DFT results

When a thin film exposing the (112̄0) face of TiAuAl (thickness ~11 Å, In replacing the outermost Al atoms) is calculated with PBEsol, the nearest-neighbor distance averaged over all atoms is 2.645 angstrom, the z_max − z_min of the atomic positions is 9.646 angstrom and the nearest-neighbor distance between a substituted site and the rest of the film is 2.763 angstrom. We ran r2SCAN on a (101)-oriented Nb₃B₂ surface (#127) (4.3 Å thick film) and found that its nearest-neighbor distance averaged over all atoms is 2.118 angstrom, its distance between the top and bottom atomic planes of the slab is 3.450 angstrom and its shortest nearest-neighbor distance is 1.767 angstrom. We ran PBEsol on a (11-20) film of Fe3CoNi (about 7 Å thick, with Mn for the outermost Fe) and found that its nearest-neighbor distance averaged over all atoms is 2.375 angstrom, its z_max − z_min of the atomic positions is 6.751 angstrom and its nearest-neighbor distance between a substituted site and the rest of the film is 2.405 angstrom. We ran PBEsol on a (110)-oriented Co₂Pt₃ surface (#139) (3.8 Å thick film) and found that its nearest-neighbor distance averaged over all atoms is 2.473 angstrom, its distance between the top and bottom atomic planes of the slab is 1.896 angstrom and its shortest nearest-neighbor distance is 2.448 angstrom. We ran r2SCAN on a (100)-oriented SrRhGa surface (#129) (8.7 Å thick film) and found that its nearest-neighbor distance averaged over all atoms is 2.664 angstrom, its distance between the top and bottom atomic planes of the slab is 6.873 angstrom and its shortest nearest-neighbor distance is 2.432 angstrom. When a (010)-oriented Ti₃VC₂N₂ surface (#12) (7.5 Å thick film) is calculated with r2SCAN, the nearest-neighbor distance averaged over all atoms is 1.999 angstrom, the distance between the top and bottom atomic planes of the slab is 6.097 angstrom and the shortest nearest-neighbor distance is 1.907 angstrom. We ran HSE06 on the (010) face of ytterbium(II) bromide (YbBr₂) (#58) (10.2 Å thick film) and found that its nearest-neighbor distance averaged over all atoms is 2.830 angstrom, its distance between the top and bottom atomic planes of the slab is 9.506 angstrom and its shortest nearest-neighbor distance is 2.791 angstrom. When a (010)-oriented AgCuSnTe₃ surface (#11) (6.4 Å thick film) is calculated with PBEsol, the nearest-neighbor distance averaged over all atoms is 2.634 angstrom, the distance between the top and bottom atomic planes of the slab is 5.088 angstrom and the shortest nearest-neighbor distance is 2.510 angstrom. We ran r2SCAN on a (110)-oriented ordered Ga₀.₅Al₀.₅Sb surface (#29) (10.6 Å thick film) and found that its nearest-neighbor distance averaged over all atoms is 2.636 angstrom, its distance between the top and bottom atomic planes of the slab is 10.37 angstrom and its shortest nearest-neighbor distance is 2.574 angstrom. When a (112̄0)-oriented VMoMnFeAl surface (#160) (6.1 Å thick film) is calculated with r2SCAN, the nearest-neighbor distance averaged over all atoms is 2.382 angstrom, the distance between the top and bottom atomic planes of the slab is 4.469 angstrom and the shortest nearest-neighbor distance is 2.318 angstrom. When a (110)-oriented CaIn₃Bi₂ surface (#15) (11.2 Å thick film) is calculated with r2SCAN, the nearest-neighbor distance averaged over all atoms is 3.056 angstrom, the distance between the top and bottom atomic planes of the slab is 10.54 angstrom and the shortest nearest-neighbor distance is 2.928 angstrom. We ran r2SCAN on a (100)-oriented Co₂WSi₂ surface (#139) (7.0 Å thick film) and found that its nearest-neighbor distance averaged over all atoms is 2.279 angstrom, its distance between the top and bottom atomic planes of the slab is 5.669 angstrom and its shortest nearest-neighbor distance is 2.151 angstrom. We ran r2SCAN on a (101̄0)-oriented Pd₃AgCu₂ surface (#164) (7.1 Å thick film) and found that its nearest-neighbor distance averaged over all atoms is 2.561 angstrom, its distance between the top and bottom atomic planes of the slab is 6.128 angstrom and its shortest nearest-neighbor distance is 2.459 angstrom. We ran HSE06+D3 on a two-dimensional structure of Sn₂Ge₂S₃Se₅ (#6) (number of layers: 1) and found that its nearest-neighbor distance averaged over all atoms is 2.498 angstrom, its z_max − z_min of the atomic positions is 3.071 angstrom, its lattice parameter a is 6.297 angstrom and its unit-cell edge length b is 7.272 angstrom. We ran r2SCAN+D3(BJ) on a two-dimensional structure of AgP₂F₁₂ (#2) (number of layers: 1) and found that its nearest-neighbor distance averaged over all atoms is 1.651 angstrom, its z_max − z_min of the atomic positions is 6.732 angstrom, its lattice parameter a is 4.961 angstrom and its unit-cell edge length b is 5.074 angstrom. We ran HSE06 on a (001)-oriented CaYAgS₃ surface (#11) (8.8 Å thick film) and found that its nearest-neighbor distance averaged over all atoms is 2.634 angstrom, its distance between the top and bottom atomic planes of the slab is 6.498 angstrom and its shortest nearest-neighbor distance is 2.489 angstrom. When a (010)-oriented TiNbMoCo surface (#44) (6.4 Å thick film) is calculated with r2SCAN, the nearest-neighbor distance averaged over all atoms is 2.592 angstrom, the distance between the top and bottom atomic planes of the slab is 4.245 angstrom and the shortest nearest-neighbor distance is 2.409 angstrom. We ran PBEsol on a thin film exposing the (112̄0) face of CaLa₂P (~8 Å thick, indexed on the ordered crystal's axes, outermost Ca replaced by Sr) and found that its nearest-neighbor distance averaged over all atoms is 3.060 angstrom, its z_max − z_min of the atomic positions is 6.093 angstrom and its nearest-neighbor distance between a substituted site and the rest of the film is 3.947 angstrom. When the (001) surface of Sr2Bi3 (Pnna) (6.6 Å film) is calculated with r2SCAN, the nearest-neighbor distance averaged over all atoms is 3.215 angstrom, the distance between the top and bottom atomic planes of the slab is 5.594 angstrom and the shortest nearest-neighbor distance is 2.924 angstrom. When a (11-20) film of BaAuGe (about 9 Å thick (on the ordered crystal's own axes), with Ca for the outermost Ba) is calculated with PBEsol, the nearest-neighbor distance averaged over all atoms is 2.744 angstrom, the z_max − z_min of the atomic positions is 6.759 angstrom and the nearest-neighbor distance between a substituted site and the rest of the film is 3.224 angstrom. When a (001)-oriented TiGeO₄ surface (#14) (9.8 Å thick film) is calculated with r2SCAN, the nearest-neighbor distance averaged over all atoms is 1.842 angstrom, the distance between the top and bottom atomic planes of the slab is 8.860 angstrom and the shortest nearest-neighbor distance is 1.794 angstrom. We ran rVV10 on a sheet of NbFeS5 (P21/m) (1 layer) and found that its nearest-neighbor distance averaged over all atoms is 2.262 angstrom, its z_max − z_min of the atomic positions is 7.419 angstrom, its lattice parameter a is 3.371 angstrom and its unit-cell edge length b is 9.617 angstrom. We ran r2SCAN+D3(BJ) on a two-dimensional structure of Hg₄TeSO₈ (#3) (number of layers: 1) and found that its nearest-neighbor distance averaged over all atoms is 1.807 angstrom, its z_max − z_min of the atomic positions is 2.041 angstrom, its lattice parameter a is 7.127 angstrom and its unit-cell edge length b is 9.531 angstrom. We ran HSE06 on the (100) surface of Ca2B2SiO7 (P-421m) (10.6 Å film) and found that its nearest-neighbor distance averaged over all atoms is 1.590 angstrom, its distance between the top and bottom atomic planes of the slab is 9.511 angstrom and its shortest nearest-neighbor distance is 1.313 angstrom. We ran r2SCAN on a (100)-oriented Y₂HfRh₂ surface (#127) (13.9 Å thick film) and found that its nearest-neighbor distance averaged over all atoms is 2.721 angstrom, its distance between the top and bottom atomic planes of the slab is 12.99 angstrom and its shortest nearest-neighbor distance is 2.565 angstrom. When a thin film exposing the (110) face of RhNiCuGa (thickness ~8 Å, Au replacing the outermost Cu atoms) is calculated with PBEsol, the nearest-neighbor distance averaged over all atoms is 2.482 angstrom, the z_max − z_min of the atomic positions is 7.021 angstrom and the nearest-neighbor distance between a substituted site and the rest of the film is 2.570 angstrom. We ran HSE06 on the (112̄0) face of bismuth indate (BiInO₃) (#161) (11.7 Å thick film) and found that its nearest-neighbor distance averaged over all atoms is 2.105 angstrom, its distance between the top and bottom atomic planes of the slab is 10.85 angstrom and its shortest nearest-neighbor distance is 2.034 angstrom. When the (10-10) surface of Fe2Rh3Cu (P-3m1) (10.8 Å film) is calculated with PBEsol, the nearest-neighbor distance averaged over all atoms is 2.494 angstrom and the shortest nearest-neighbor distance is 2.440 angstrom. We ran r2SCAN on a (001)-oriented Ba₂Rh surface (#136) (11.4 Å thick film) and found that its nearest-neighbor distance averaged over all atoms is 2.905 angstrom, its distance between the top and bottom atomic planes of the slab is 9.180 angstrom and its shortest nearest-neighbor distance is 2.805 angstrom. When the (11-20) surface of Zn2WMoN4 (P-6m2) (4.3 Å film) is calculated with r2SCAN, the nearest-neighbor distance averaged over all atoms is 1.858 angstrom, the distance between the top and bottom atomic planes of the slab is 3.397 angstrom and the shortest nearest-neighbor distance is 1.837 angstrom. When a (001)-oriented IrRh₂ surface (#141) (22.8 Å thick film) is calculated with r2SCAN, the nearest-neighbor distance averaged over all atoms is 2.665 angstrom, the distance between the top and bottom atomic planes of the slab is 20.87 angstrom and the shortest nearest-neighbor distance is 2.615 angstrom. We ran HSE06 on the (010) surface of GaAlAsSb (Pmc21) (14.4 Å film) and found that its nearest-neighbor distance averaged over all atoms is 2.516 angstrom, its distance between the top and bottom atomic planes of the slab is 12.59 angstrom and its shortest nearest-neighbor distance is 2.479 angstrom.